Relaxed structures from a DFT study of the reaction O-Zr(NEtMe)3* + H → O-Zr(NEtMe)2(NMeCHMe)* + H2 (hydrogen abstraction by a radical; following O-H* + Zr(NEtMe)4 → O-Zr(NEtMe)3* + HNEtMe; the grafted Zr is bonded to one O and one OH of the surface) on α-cristobalite SiO2(101) with 4.9 single silanols per nm²

They can include metastable forms, forms that only their symmetry keeps from distorting, and reference structures, such as a clean host or a free molecule. Many lattices were held, and may come from another functional. Learned potentials proposed many of the starting structures, and made any amorphous part.

A slab (9 C, 39 H, 3 N, 64 O, 32 Si and 1 Zr atoms), relaxed in r2SCAN+rVV10 with the first 40 atoms held:
148
Lattice="12.8567 0 0 -2.0524 12.6918 0 0 0 25" pbc="T T F"
H 7.08 2.814 6
H 3.353 5.987 6
H -0.375 9.16 6
H 8.755 12.333 6
H 1.73 0.184 6.474
H 10.859 3.357 6.474
H 7.132 6.53 6.474
H 3.405 9.703 6.474
O 5.86 1.102 7.332
O 2.133 4.275 7.332
O 11.262 7.448 7.332
O 7.535 10.621 7.332
Si 6.589 2.542 7.355
Si 2.862 5.715 7.355
Si -0.866 8.888 7.355
Si 8.264 12.061 7.355
Si 2.254 0.295 7.843
O 9.267 0.518 7.774
Si 11.383 3.467 7.843
O 5.539 3.691 7.774
Si 7.656 6.64 7.843
O 1.812 6.864 7.774
Si 3.929 9.813 7.843
O 10.941 10.037 7.774
O 0 2.816 7.898
O 9.129 5.989 7.898
O 5.402 9.162 7.898
O 1.675 12.335 7.898
Si 5.232 0.017 8.345
O 2.383 1.84 8.29
Si 1.505 3.19 8.345
O 11.512 5.013 8.29
Si 10.634 6.363 8.345
O 7.785 8.186 8.29
Si 6.907 9.536 8.345
O 4.058 11.358 8.29
O 7.806 2.577 8.414
O 4.078 5.75 8.414
O 0.351 8.923 8.414
O 9.481 12.096 8.414
Si 9.107 1.72 8.852
O 10.408 2.677 8.866
Si 5.379 4.893 8.852
O 6.681 5.85 8.865
Si 1.651 8.063 8.852
O 2.953 9.021 8.865
Si 10.781 11.238 8.853
O -0.775 12.195 8.865
O 5.22 0.681 9.816
O 1.529 3.823 9.828
O 10.658 7.004 9.824
O 6.912 10.183 9.826
O 5.198 4.316 10.349
O 1.465 7.45 10.335
O 10.578 10.663 10.349
O 8.93 1.145 10.354
O 0.078 2.154 11.248
O 9.198 5.33 11.226
O 5.458 8.512 11.232
O 1.71 11.71 11.213
Si 4.539 0.437 11.259
Si 0.861 3.576 11.271
Si 9.981 6.749 11.259
Si 6.251 9.922 11.27
O 3.551 1.65 11.648
O -0.167 4.785 11.591
O 8.952 7.948 11.591
O 5.228 11.116 11.648
Si 9.407 1.359 11.888
Si 5.665 4.537 11.884
Si 1.93 7.692 11.868
Si 11.073 10.851 11.882
O 7.134 3.918 12.149
O 3.4 7.08 12.149
O -0.317 10.229 12.103
O 10.873 0.748 12.159
O 5.797 6.105 12.249
O 2.057 9.263 12.184
O 5.743 0.454 12.348
O 9.513 2.923 12.274
O -1.671 12.415 12.278
Si 12.427 1.114 12.391
O 2 3.605 12.415
Si 8.681 4.302 12.376
O 11.135 6.768 12.394
Si 4.945 7.47 12.373
O 7.416 9.941 12.393
Si 1.231 10.647 12.359
Si -0.391 5.91 12.736
Si 8.737 9.072 12.739
Si 5.003 12.297 12.723
O 8.342 0.573 12.826
Si 3.337 2.772 12.814
O 4.608 3.781 12.838
O 0.872 6.918 12.823
O 10.011 10.061 12.821
O 8.914 5 13.834
O 5.181 8.154 13.838
O 1.541 11.286 13.783
O -0.195 1.796 13.854
H 6.098 8.139 14.15
H 0.714 1.772 14.191
H 6.112 1.821 14.205
H 9.826 4.966 14.161
O -0.732 5.188 14.159
O 8.386 8.349 14.159
O 4.628 11.676 14.203
O 3.036 2.13 14.255
H -0.348 4.316 14.31
H 8.738 7.461 14.298
H 4.986 10.816 14.458
H 2.617 8.667 14.747
H 3.756 1.76 14.887
H 1.79 0.028 15.102
H -1.085 10.363 15.055
H 10.448 11.527 15.236
C 6.079 1.915 15.29
H 5.948 2.985 15.505
Zr 2.436 11.765 15.515
H 7.059 1.613 15.691
C -1.526 11.106 15.726
C 2.298 8.485 15.778
N 4.982 1.128 15.856
H 2.145 7.41 15.891
H 1.333 8.981 15.937
C -0.513 12.204 16.037
H 4.297 8.469 16.573
N 3.542 10.428 16.614
H 10.996 10.594 16.631
N 0.725 11.72 16.638
H 1.077 0.269 16.694
C 3.346 8.998 16.75
H 3.986 3.482 16.869
H 2.754 2.241 17.121
H 5.576 10.473 17.221
C 4.775 1.501 17.27
H 4.726 12.023 17.317
C 3.733 2.594 17.455
C 4.605 10.941 17.455
H 5.738 1.82 17.697
H 3.048 8.757 17.787
H 4.465 0.622 17.852
C 0.558 11.261 17.999
H -0.139 10.414 18.081
H 1.518 10.934 18.407
H 3.655 2.888 18.506
H 4.409 10.764 18.525
H 0.168 12.065 18.648

A slab (9 C, 39 H, 3 N, 64 O, 32 Si and 1 Zr atoms), relaxed in r2SCAN+rVV10 with the first 40 atoms held:
148
Lattice="12.8567 0 0 -2.0524 12.6918 0 0 0 25" pbc="T T F"
H 7.08 2.814 6
H 3.353 5.987 6
H -0.375 9.16 6
H 8.755 12.333 6
H 1.73 0.184 6.474
H 10.859 3.357 6.474
H 7.132 6.53 6.474
H 3.405 9.703 6.474
O 5.86 1.102 7.332
O 2.133 4.275 7.332
O 11.262 7.448 7.332
O 7.535 10.621 7.332
Si 6.589 2.542 7.355
Si 2.862 5.715 7.355
Si -0.866 8.888 7.355
Si 8.264 12.061 7.355
Si 2.254 0.295 7.843
O 9.267 0.518 7.774
Si 11.383 3.467 7.843
O 5.539 3.691 7.774
Si 7.656 6.64 7.843
O 1.812 6.864 7.774
Si 3.929 9.813 7.843
O 10.941 10.037 7.774
O 0 2.816 7.898
O 9.129 5.989 7.898
O 5.402 9.162 7.898
O 1.675 12.335 7.898
Si 5.232 0.017 8.345
O 2.383 1.84 8.29
Si 1.505 3.19 8.345
O 11.512 5.013 8.29
Si 10.634 6.363 8.345
O 7.785 8.186 8.29
Si 6.907 9.536 8.345
O 4.058 11.358 8.29
O 7.806 2.577 8.414
O 4.078 5.75 8.414
O 0.351 8.923 8.414
O 9.481 12.096 8.414
Si 9.107 1.72 8.853
O 10.408 2.676 8.866
Si 5.379 4.893 8.852
O 6.681 5.849 8.865
Si 1.651 8.064 8.853
O 2.954 9.021 8.865
Si 10.78 11.238 8.852
O -0.775 12.194 8.865
O 5.222 0.683 9.814
O 1.528 3.822 9.829
O 10.66 7.003 9.824
O 6.917 10.186 9.824
O 1.469 7.465 10.343
O 10.568 10.66 10.345
O 8.929 1.144 10.356
O 5.196 4.32 10.351
O 0.073 2.156 11.249
O 9.207 5.324 11.228
O 5.467 8.505 11.218
O 1.714 11.703 11.202
Si 4.542 0.43 11.256
Si 0.861 3.575 11.272
Si 9.985 6.746 11.26
Si 6.255 9.919 11.264
O 3.552 1.641 11.646
O -0.16 4.789 11.593
O 8.953 7.943 11.592
O 5.225 11.108 11.638
Si 9.402 1.352 11.893
Si 5.665 4.536 11.886
Si 1.933 7.703 11.878
Si 11.066 10.848 11.876
O 7.135 3.921 12.147
O -0.323 10.224 12.083
O 10.869 0.745 12.163
O 3.405 7.093 12.154
O 2.053 9.271 12.217
O 5.746 0.447 12.343
O 9.507 2.915 12.282
O 5.793 6.104 12.259
O -1.674 12.412 12.268
Si 12.425 1.11 12.389
O 2.002 3.599 12.414
Si 8.682 4.299 12.377
O 11.14 6.77 12.394
Si 4.952 7.476 12.369
O 7.417 9.938 12.389
Si 1.218 10.655 12.355
Si -0.386 5.913 12.739
Si 8.737 9.069 12.738
Si 5 12.281 12.722
O 8.338 0.559 12.827
Si 3.339 2.765 12.809
O 4.611 3.772 12.838
O 0.877 6.92 12.83
O 10.011 10.058 12.822
O 8.914 5.002 13.834
O 5.2 8.181 13.824
O 1.494 11.323 13.773
O -0.191 1.786 13.855
H 6.119 8.167 14.134
H 0.722 1.77 14.18
O 3.029 2.123 14.25
H 9.824 4.965 14.165
O -0.732 5.192 14.161
O 8.382 8.345 14.157
O 4.624 11.637 14.191
H 6.115 1.719 14.252
H -0.334 4.329 14.326
H 8.726 7.453 14.293
H 4.888 10.725 14.376
H 3.73 1.728 14.87
H -1.143 10.492 15.022
H 1.833 0.115 15.26
C 6.054 1.852 15.332
H 10.447 11.707 15.272
H 5.89 2.926 15.499
H 1.843 9.044 15.522
Zr 2.397 11.708 15.526
H 3.385 8.18 15.615
C -1.558 11.205 15.74
H 7.031 1.596 15.768
N 4.967 1.056 15.907
C 2.737 8.891 16.144
C -0.493 12.218 16.146
N 3.411 10.157 16.399
H 10.923 10.643 16.599
H 5.363 9.42 16.668
N 0.72 11.618 16.69
H 5.43 11.96 16.706
H 4.073 3.516 16.786
H 1.137 0.243 16.872
H 2.751 2.371 17.033
H 2.395 8.421 17.08
C 4.602 10.017 17.205
C 4.712 1.498 17.293
C 3.74 2.667 17.39
C 5.178 11.368 17.592
H 5.672 1.77 17.76
H 4.311 0.663 17.88
H -0.196 10.226 18.016
C 0.541 11.042 18.004
H 4.369 9.44 18.117
H 6.089 11.25 18.183
H 4.459 11.938 18.188
H 3.645 3.006 18.426
H 1.489 10.637 18.367
H 0.197 11.8 18.728

A slab (9 C, 39 H, 3 N, 64 O, 32 Si and 1 Zr atoms), relaxed in r2SCAN+rVV10 with the first 40 atoms held:
148
Lattice="12.8567 0 0 -2.0524 12.6918 0 0 0 25" pbc="T T F"
H 7.08 2.814 6
H 3.353 5.987 6
H -0.375 9.16 6
H 8.755 12.333 6
H 1.73 0.184 6.474
H 10.859 3.357 6.474
H 7.132 6.53 6.474
H 3.405 9.703 6.474
O 5.86 1.102 7.332
O 2.133 4.275 7.332
O 11.262 7.448 7.332
O 7.535 10.621 7.332
Si 6.589 2.542 7.355
Si 2.862 5.715 7.355
Si -0.866 8.888 7.355
Si 8.264 12.061 7.355
Si 2.254 0.295 7.843
O 9.267 0.518 7.774
Si 11.383 3.467 7.843
O 5.539 3.691 7.774
Si 7.656 6.64 7.843
O 1.812 6.864 7.774
Si 3.929 9.813 7.843
O 10.941 10.037 7.774
O 0 2.816 7.898
O 9.129 5.989 7.898
O 5.402 9.162 7.898
O 1.675 12.335 7.898
Si 5.232 0.017 8.345
O 2.383 1.84 8.29
Si 1.505 3.19 8.345
O 11.512 5.013 8.29
Si 10.634 6.363 8.345
O 7.785 8.186 8.29
Si 6.907 9.536 8.345
O 4.058 11.358 8.29
O 7.806 2.577 8.414
O 4.078 5.75 8.414
O 0.351 8.923 8.414
O 9.481 12.096 8.414
Si 9.107 1.72 8.852
O 10.408 2.677 8.866
Si 5.379 4.893 8.851
O 6.681 5.85 8.865
Si 1.651 8.063 8.852
O 2.953 9.02 8.866
Si 10.781 11.238 8.853
O -0.775 12.195 8.865
O 5.219 0.683 9.814
O 1.531 3.82 9.829
O 10.659 7.004 9.823
O 6.912 10.181 9.828
O 5.2 4.317 10.349
O 1.46 7.455 10.336
O 10.578 10.664 10.349
O 8.929 1.145 10.354
O 0.078 2.151 11.249
O 9.199 5.33 11.225
O 5.462 8.512 11.238
O 1.721 11.702 11.211
Si 4.542 0.434 11.257
Si 0.862 3.572 11.272
Si 9.983 6.749 11.259
Si 6.255 9.922 11.274
O 3.548 1.642 11.648
O -0.164 4.782 11.592
O 8.955 7.949 11.592
O 5.232 11.116 11.652
Si 9.409 1.36 11.887
Si 5.668 4.537 11.884
Si 1.931 7.689 11.869
Si 11.076 10.85 11.882
O 7.136 3.917 12.148
O 3.401 7.07 12.132
O -0.313 10.229 12.098
O 10.873 0.744 12.156
O 2.06 9.257 12.198
O 5.748 0.461 12.342
O 9.517 2.923 12.272
O 5.798 6.104 12.254
O -1.668 12.413 12.281
Si 12.427 1.11 12.391
O 2 3.598 12.418
Si 8.683 4.302 12.375
O 11.138 6.766 12.393
Si 4.942 7.467 12.373
O 7.42 9.94 12.396
Si 1.235 10.644 12.357
Si -0.39 5.907 12.737
Si 8.742 9.071 12.743
Si 5.005 12.301 12.722
O 8.345 0.576 12.826
Si 3.34 2.768 12.811
O 4.61 3.777 12.834
O 0.875 6.912 12.825
O 10.016 10.061 12.823
O 8.917 4.999 13.833
O 5.152 8.15 13.841
O 1.537 11.289 13.78
O -0.201 1.792 13.856
H 0.705 1.76 14.2
H 6.137 1.857 14.19
H 9.828 4.964 14.161
O -0.736 5.186 14.159
H 6.063 8.16 14.169
O 8.4 8.348 14.163
O 4.627 11.688 14.202
O 3.047 2.125 14.255
H -0.339 4.322 14.322
H 8.736 7.452 14.292
H 4.904 10.789 14.433
H 3.773 1.775 14.881
H -1.081 10.308 15.129
H -0.303 12.677 15.079
C 6.108 1.957 15.275
H 10.433 11.451 15.296
H 5.944 3.024 15.482
Zr 2.437 11.8 15.5
H 7.099 1.689 15.671
C -1.524 11.065 15.784
N 5.043 1.137 15.852
H 6.262 10.148 15.865
H 3.61 8.281 16.038
H 1.996 8.992 15.991
C -0.527 12.191 16.037
C 2.956 9.017 16.523
N 3.501 10.364 16.501
N 0.73 11.754 16.634
H 1.059 0.272 16.675
H 11.025 10.577 16.712
H 5.739 8.728 16.786
C 5.925 9.802 16.848
H 3.977 3.446 16.893
H 2.791 2.16 17.146
C 4.839 1.491 17.27
C 4.682 10.557 17.321
H 4.911 11.632 17.352
C 3.76 2.546 17.474
H 6.755 9.958 17.543
H 2.762 8.682 17.555
H 5.795 1.839 17.69
H 4.567 0.598 17.85
C 0.597 11.359 18.019
H -0.108 10.527 18.159
H 4.464 10.256 18.361
H 1.564 11.036 18.414
H 3.68 2.829 18.528
H 0.239 12.196 18.643

A slab (9 C, 39 H, 3 N, 64 O, 32 Si and 1 Zr atoms), relaxed in r2SCAN+rVV10 with the first 40 atoms held:
148
Lattice="12.8567 0 0 -2.0524 12.6918 0 0 0 25" pbc="T T F"
H 7.08 2.814 6
H 3.353 5.987 6
H -0.375 9.16 6
H 8.755 12.333 6
H 1.73 0.184 6.474
H 10.859 3.357 6.474
H 7.132 6.53 6.474
H 3.405 9.703 6.474
O 5.86 1.102 7.332
O 2.133 4.275 7.332
O 11.262 7.448 7.332
O 7.535 10.621 7.332
Si 6.589 2.542 7.355
Si 2.862 5.715 7.355
Si -0.866 8.888 7.355
Si 8.264 12.061 7.355
Si 2.254 0.294 7.843
O 9.266 0.518 7.774
Si 11.383 3.467 7.843
O 5.539 3.691 7.774
Si 7.656 6.64 7.843
O 1.812 6.864 7.774
Si 3.929 9.813 7.843
O 10.942 10.037 7.774
O 0 2.816 7.898
O 9.129 5.989 7.898
O 5.402 9.162 7.898
O 1.675 12.335 7.898
Si 5.232 0.017 8.345
O 2.383 1.84 8.29
Si 1.505 3.19 8.345
O 11.512 5.013 8.29
Si 10.634 6.363 8.345
O 7.785 8.186 8.29
Si 6.907 9.536 8.345
O 4.058 11.358 8.29
O 7.806 2.577 8.414
O 4.078 5.75 8.414
O 0.351 8.923 8.414
O 9.48 12.096 8.414
Si 9.107 1.72 8.853
O 10.408 2.677 8.867
Si 5.379 4.891 8.852
O 6.68 5.85 8.865
Si 1.652 8.062 8.851
O 2.953 9.022 8.866
Si 10.78 11.238 8.854
O -0.775 12.194 8.866
O 5.225 0.691 9.812
O 1.523 3.837 9.82
O 10.658 7.003 9.826
O 6.909 10.188 9.826
O 5.199 4.302 10.345
O 1.479 7.445 10.334
O 8.934 1.145 10.358
O 10.577 10.666 10.351
O 0.059 2.185 11.245
O 9.178 5.359 11.244
O 5.46 8.531 11.247
O 1.701 11.732 11.198
Si 4.533 0.456 11.251
Si 0.848 3.604 11.261
Si 9.979 6.768 11.264
Si 6.253 9.94 11.275
O 3.545 1.672 11.629
O -0.173 4.819 11.577
O 8.968 7.985 11.589
O 5.233 11.137 11.654
Si 9.406 1.372 11.892
Si 5.66 4.533 11.88
Si 1.938 7.707 11.866
Si 11.076 10.875 11.881
O -0.316 10.251 12.107
O 10.87 0.765 12.18
O 7.128 3.917 12.159
O 5.797 6.105 12.219
O 3.407 7.103 12.174
O 2.058 9.284 12.154
O 5.733 0.47 12.346
O 9.512 2.939 12.262
Si 1.235 10.666 12.345
O -1.667 12.443 12.254
Si 12.427 1.138 12.391
O 1.994 3.642 12.395
Si 8.672 4.312 12.382
O 11.13 6.786 12.403
Si 4.96 7.474 12.379
O 7.423 9.967 12.395
Si -0.389 5.934 12.734
Si 8.748 9.104 12.741
Si 4.993 12.319 12.725
O 8.334 0.594 12.834
Si 3.317 2.789 12.798
O 4.598 3.788 12.838
O 0.872 6.944 12.822
O 10.018 10.098 12.839
O 8.91 4.99 13.849
O 1.563 11.303 13.765
O -0.171 1.812 13.853
O 5.232 8.124 13.85
H 6.16 8.127 14.132
H 0.751 1.812 14.16
O 2.979 2.141 14.225
H 9.826 4.963 14.164
O -0.72 5.204 14.155
O 8.397 8.377 14.16
O 4.598 11.707 14.207
H 6.137 1.677 14.339
H -0.318 4.341 14.312
H 8.775 7.502 14.312
H 5.071 10.939 14.549
H 2.902 8.841 14.606
H 3.695 1.714 14.844
H -0.315 12.591 14.979
C 5.964 1.927 15.388
H 5.695 2.996 15.389
Zr 2.397 11.755 15.534
H 2.409 7.447 15.558
C 2.483 8.536 15.569
H 1.467 8.939 15.653
H 8.041 2.375 15.765
H -1.323 11.423 15.827
N 4.806 1.159 15.879
C -0.547 12.189 15.969
H 7.597 0.701 16.123
C 7.253 1.737 16.177
H 1.064 0.311 16.568
H 4.363 8.556 16.619
N 0.655 11.661 16.594
C 3.365 9.018 16.708
N 3.475 10.464 16.713
H 4.121 2.831 16.986
C 4.297 1.753 17.12
H 7.127 2.005 17.23
H 3.353 1.283 17.4
H 0.01 9.097 17.456
H -1.444 10.09 17.627
H 2.952 8.676 17.674
H 5.334 10.638 17.728
C 4.285 10.968 17.802
H 4.288 12.065 17.813
C 0.43 11.169 17.942
H 4.99 1.638 17.966
C -0.441 9.917 18.022
H 1.404 10.955 18.395
H -0.034 11.966 18.551
H 3.907 10.628 18.78
H -0.547 9.596 19.062

A slab (9 C, 39 H, 3 N, 64 O, 32 Si and 1 Zr atoms), relaxed in r2SCAN+rVV10 with the first 40 atoms held:
148
Lattice="12.8567 0 0 -2.0524 12.6918 0 0 0 27.5" pbc="T T F"
H 7.08 2.814 6
H 3.353 5.987 6
H -0.375 9.16 6
H 8.755 12.333 6
H 1.73 0.184 6.474
H 10.859 3.357 6.474
H 7.132 6.53 6.474
H 3.405 9.703 6.474
O 5.86 1.102 7.332
O 2.133 4.275 7.332
O 11.262 7.448 7.332
O 7.535 10.621 7.332
Si 6.589 2.542 7.355
Si 2.862 5.715 7.355
Si -0.866 8.888 7.355
Si 8.264 12.061 7.355
Si 2.254 0.295 7.843
O 9.267 0.518 7.773
Si 11.383 3.467 7.843
O 5.539 3.691 7.773
Si 7.656 6.64 7.843
O 1.812 6.864 7.773
Si 3.929 9.813 7.843
O 10.941 10.037 7.773
O 0 2.816 7.898
O 9.129 5.989 7.898
O 5.402 9.162 7.898
O 1.675 12.335 7.898
Si 5.232 0.017 8.345
O 2.383 1.84 8.29
Si 1.505 3.19 8.345
O 11.512 5.013 8.29
Si 10.634 6.363 8.345
O 7.785 8.186 8.29
Si 6.907 9.536 8.345
O 4.058 11.358 8.29
O 7.806 2.577 8.414
O 4.078 5.75 8.414
O 0.351 8.923 8.414
O 9.481 12.096 8.414
Si 9.107 1.72 8.852
O 10.408 2.677 8.866
Si 5.379 4.893 8.851
O 6.681 5.85 8.865
Si 1.651 8.063 8.851
O 2.953 9.021 8.866
Si 10.781 11.239 8.853
O -0.775 12.195 8.866
O 5.221 0.682 9.815
O 1.527 3.824 9.827
O 10.66 7.002 9.825
O 6.913 10.181 9.827
O 5.195 4.316 10.349
O 1.467 7.45 10.334
O 10.578 10.664 10.349
O 8.93 1.144 10.355
O 9.197 5.331 11.232
O 5.461 8.511 11.238
O 1.709 11.711 11.211
Si 4.539 0.437 11.257
O 0.077 2.156 11.251
Si 0.859 3.578 11.271
Si 9.983 6.749 11.262
Si 6.254 9.921 11.273
O 3.551 1.649 11.646
O -0.167 4.788 11.592
O 8.956 7.949 11.594
O 5.232 11.116 11.65
Si 9.408 1.359 11.889
Si 5.664 4.535 11.884
Si 1.932 7.694 11.867
Si 11.074 10.853 11.882
O 7.133 3.915 12.147
O -0.317 10.23 12.102
O 10.872 0.747 12.163
O 3.401 7.082 12.151
O 2.059 9.266 12.18
O 5.744 0.452 12.346
O 9.513 2.923 12.275
O 5.796 6.103 12.253
O -1.67 12.416 12.277
Si 12.427 1.114 12.393
O 2.001 3.609 12.411
Si 8.679 4.301 12.378
O 11.135 6.767 12.398
Si 4.947 7.469 12.377
O 7.419 9.941 12.396
Si 1.231 10.649 12.357
Si -0.388 5.912 12.74
Si 8.741 9.073 12.742
Si 5.004 12.297 12.724
O 8.343 0.573 12.827
Si 3.335 2.772 12.812
O 4.607 3.779 12.838
O 0.873 6.922 12.822
O 10.014 10.064 12.823
O 8.907 4.994 13.839
O 5.181 8.151 13.843
O 1.543 11.287 13.782
O -0.193 1.794 13.858
H 0.718 1.771 14.191
H 6.105 1.82 14.19
H 9.816 4.956 14.17
O -0.721 5.191 14.165
H 6.099 8.14 14.154
O 8.393 8.353 14.164
O 4.628 11.677 14.204
O 3.027 2.129 14.251
H -0.333 4.321 14.317
H 8.745 7.465 14.303
H 4.983 10.814 14.458
H 2.606 8.673 14.746
H 3.748 1.761 14.883
H 1.787 0.028 15.096
H -1.085 10.363 15.062
H 10.447 11.525 15.239
C 6.07 1.926 15.274
H 5.933 2.998 15.476
Zr 2.434 11.774 15.513
H 7.051 1.635 15.679
C -1.526 11.108 15.73
N 4.977 1.139 15.848
C 2.295 8.489 15.778
H 2.15 7.412 15.891
H 1.328 8.977 15.944
C -0.514 12.208 16.034
H 4.297 8.48 16.567
N 3.537 10.436 16.613
H 10.996 10.599 16.637
N 0.724 11.729 16.638
H 1.075 0.277 16.688
C 3.344 9.006 16.747
H 4.003 3.514 16.839
H 2.754 2.289 17.09
H 5.568 10.484 17.23
C 4.767 1.525 17.258
H 4.715 12.032 17.326
C 3.735 2.632 17.428
C 4.595 10.949 17.46
H 5.73 1.838 17.689
H 4.443 0.655 17.844
H 3.051 8.764 17.784
C 0.557 11.276 18
H -0.144 10.432 18.086
H 1.517 10.945 18.407
H 3.654 2.933 18.477
H 4.393 10.768 18.528
H 0.173 12.083 18.648

A slab (9 C, 40 H, 3 N, 64 O, 32 Si and 1 Zr atoms, net moment 1 μB), relaxed in r2SCAN+rVV10 with the first 40 atoms held:
149
Lattice="12.8567 0 0 -2.0524 12.6918 0 0 0 27.5" pbc="T T F"
H 7.08 2.814 6
H 3.353 5.987 6
H -0.375 9.16 6
H 8.755 12.333 6
H 1.73 0.184 6.474
H 10.859 3.357 6.474
H 7.132 6.53 6.474
H 3.405 9.703 6.474
O 5.86 1.102 7.332
O 2.133 4.275 7.332
O 11.262 7.448 7.332
O 7.535 10.621 7.332
Si 6.589 2.542 7.355
Si 2.862 5.715 7.355
Si -0.866 8.888 7.355
Si 8.264 12.061 7.355
Si 2.254 0.294 7.843
O 9.266 0.518 7.774
Si 11.383 3.467 7.843
O 5.539 3.691 7.774
Si 7.656 6.64 7.843
O 1.812 6.864 7.774
Si 3.929 9.813 7.843
O 10.942 10.037 7.774
O 0 2.816 7.898
O 9.129 5.989 7.898
O 5.402 9.162 7.898
O 1.675 12.335 7.898
Si 5.232 0.017 8.345
O 2.383 1.84 8.29
Si 1.505 3.19 8.345
O 11.512 5.013 8.29
Si 10.634 6.363 8.345
O 7.785 8.186 8.29
Si 6.907 9.536 8.345
O 4.058 11.358 8.29
O 7.806 2.577 8.414
O 4.078 5.75 8.414
O 0.351 8.923 8.414
O 9.48 12.096 8.414
Si 9.108 1.72 8.853
O 10.408 2.678 8.867
Si 5.378 4.892 8.853
O 6.68 5.849 8.865
Si 1.652 8.063 8.852
O 2.953 9.022 8.865
Si 10.78 11.238 8.853
O -0.775 12.195 8.866
O 5.221 0.681 9.816
O 1.522 3.834 9.821
O 10.658 7.005 9.824
O 6.908 10.184 9.827
O 5.195 4.31 10.349
O 1.473 7.458 10.34
O 10.578 10.66 10.348
O 8.941 1.145 10.358
O 9.183 5.349 11.233
O 5.452 8.527 11.246
O 1.703 11.725 11.223
Si 4.534 0.45 11.257
O 0.07 2.176 11.253
Si 0.852 3.598 11.264
Si 9.977 6.762 11.26
Si 6.248 9.935 11.274
O 3.548 1.667 11.633
O -0.174 4.808 11.584
O 8.956 7.971 11.586
O 5.231 11.135 11.651
Si 9.412 1.373 11.893
Si 5.66 4.535 11.884
Si 1.931 7.707 11.875
Si 11.071 10.862 11.88
O -0.321 10.238 12.11
O 10.876 0.767 12.189
O 7.129 3.92 12.153
O 5.791 6.107 12.234
O 3.399 7.096 12.171
O 2.055 9.28 12.19
O 5.737 0.47 12.349
O 9.514 2.939 12.264
O -1.669 12.428 12.256
Si 12.436 1.128 12.397
O 2.001 3.639 12.396
Si 8.674 4.313 12.378
O 11.126 6.781 12.399
Si 4.949 7.474 12.382
O 7.415 9.956 12.396
Si 1.225 10.662 12.368
Si -0.395 5.927 12.737
Si 8.738 9.089 12.738
Si 5 12.318 12.723
O 8.34 0.592 12.83
Si 3.323 2.786 12.802
O 4.605 3.782 12.845
O 0.867 6.937 12.826
O 10.009 10.082 12.827
O 8.908 5.002 13.84
O 1.527 11.301 13.795
O -0.152 1.792 13.862
O 5.207 8.136 13.851
H 6.133 8.133 14.14
H 0.776 1.802 14.152
O 2.984 2.133 14.228
H 9.82 4.966 14.165
O -0.73 5.203 14.159
O 8.387 8.36 14.156
O 4.615 11.704 14.206
H 6.088 1.73 14.281
H -0.324 4.343 14.322
H 8.751 7.478 14.299
H 5.041 10.892 14.509
H 2.723 8.714 14.717
H 3.689 1.75 14.886
H -1.103 10.464 15.051
H 1.897 0.085 15.295
H 10.507 11.698 15.302
C 5.989 1.884 15.355
H 5.876 2.966 15.499
Zr 2.424 11.755 15.534
C 2.439 8.459 15.743
H 6.931 1.583 15.838
H 2.369 7.371 15.799
C -1.506 11.182 15.77
N 4.833 1.155 15.893
H 1.444 8.873 15.944
C -0.43 12.182 16.178
H 4.441 8.518 16.539
N 3.589 10.436 16.616
H 10.965 10.627 16.629
C 3.465 8.996 16.723
N 0.782 11.57 16.715
H 4.272 3.738 16.767
H 1.214 0.207 16.912
H 2.773 2.812 16.883
C 4.548 1.63 17.264
C 3.767 2.939 17.316
H 4.615 12.095 17.403
H 5.524 10.555 17.476
C 4.521 11.007 17.532
H 3.98 0.861 17.797
H 5.501 1.75 17.805
H 3.182 8.731 17.758
H -0.078 10.052 17.932
C 0.59 10.924 17.995
H 3.652 3.267 18.354
H 1.549 10.581 18.391
H 4.181 10.842 18.625
H 0.15 11.617 18.729
H 3.724 10.556 19.862
